Within r2SCAN, interstitial Rh in amorphous Zn$_2$SiO$_4$ (defect charge +3, energetically preferred site of each cell, arithmetic mean over cells) (remark: this method missed its lab check; a learned potential made the glass) is found to have a minimum interatomic distance to Rh of 2.02 Å.